Computed values

compound & space group & method & volume [Å³ per atom] \\
\hline
GeSeS & P4/mbm & PBEsol & 20.0 \\